{"formula": "single As vacancy near where Al₂O₃ meets the In-terminated (001) face of InAs", "case": "2.0 Å into the InAs from interface 1, the upper cation-terminated (001) face of InAs against Al2O3, at a site bonded to 4 In", "xc": "HSE06", "remark": "one site in one model; one charge is only metastable; includes a wider rearrangement of the stack; the defect moves or rebonds away from this site; not converged with the cell's size; this method missed its lab check; includes rebonding", "trap energy ET − Ev in InAs band-edge reference, vertical transition +2 → +3 [eV]": -0.28, "energy gained by relaxing the defect in charge state +3 from the geometry of charge state +2 [eV]": 0.66, "ΔQ (+3/+2) [amu^½ Å]": 10.6}